Calculated properties

1. amorphous Al65Hf35 oxide: r2SCAN+rVV10 (remark: a learned potential made the glass) Cahill-Pohl lower limit to the thermal conductivity at 300 K 1.1 W/(m K), Cahill–Pohl κ_min in the high-temperature limit 1.3 W/(m K), longitudinal sound speed cL 5.85 km s⁻¹, S-wave velocity 3.10 km s⁻¹
2. a-Zr₁₇Ta₁₁.₂Y₃.₉O₆₇.₉: r2SCAN+rVV10 (remark: a learned potential made the glass; this method failed its lab check; its conductivities tend to be low) vibrational thermal conductivity at 100 K in the Allen–Feldman model 0.421 W/(m K), vibrational thermal conductivity at 150 K in the Allen–Feldman model 0.588 W/(m K), vibrational thermal conductivity at 200 K in the Allen–Feldman model 0.710 W/(m K), vibrational thermal conductivity at 250 K in the Allen–Feldman model 0.798 W/(m K), vibrational thermal conductivity at 400 K in the Allen–Feldman model 0.939 W/(m K), vibrational thermal conductivity at 500 K in the Allen–Feldman model 0.984 W/(m K)
3. a-IZO (In:Zn = 79:21): r²SCAN (remark: a learned potential made the glass) static dielectric constant 14.905
4. a-Al₂O₃, rhenium incorporated on the aluminum site: HSE06 (remark: this method missed its lab check; a learned potential made the glass; often inside a band) standard deviation over sites of the vertical charge transition level above the VBM, charge +2 to +3 0.33 eV, standard deviation over sites of the vertical charge transition level above the VBM, charge 0 to -1 0.13 eV
5. a-Al₂₈.₆Si₆.₉Y₃.₁O₆₁.₄: r2SCAN+rVV10 (remark: a learned potential made the glass) harmonic specific heat at 100 K 0.224 J/g·K, harmonic specific heat at 150 K 0.381 J/g·K, harmonic specific heat at 200 K 0.518 J/g·K, harmonic specific heat at 250 K 0.631 J/g·K, harmonic specific heat at 300 K 0.721 J/g·K, harmonic specific heat at 400 K 0.847 J/g·K
6. amorphous SrTiO3, As on Ti's site, mean over sites: HSE06 (remark: this method missed its lab check; a learned potential made the glass) ε_vert(0→+1) − E_VBM 1.30 eV, unrelaxed charge transition level, energy below E_CBM, 0 → +1 in the 0 geometry 3.50 eV, ε_vert(0→-1) − E_VBM 4.17 eV, unrelaxed charge transition level, energy below E_CBM, 0 → -1 in the 0 geometry 0.63 eV, ε_vert(-1→0) − E_VBM 0.50 eV, unrelaxed charge transition level, energy below E_CBM, -1 → 0 in the -1 geometry 4.30 eV
7. amorphous Ge24Si16Sb15Te45: r2SCAN+rVV10 (remark: a learned potential made the glass) clamped-ion relative permittivity 15.2, static dielectric constant 21.9
8. a-B0.46C0.15N0.1H0.29 (density 2.484 g/cm³): r2SCAN+rVV10 (remark: a learned potential made the glass; the glass is under strong stress) mean Born charge of B 0.80 e, mean Born charge of C -1.16 e, mean Born charge of H 0.05 e, mean Born charge of N -2.00 e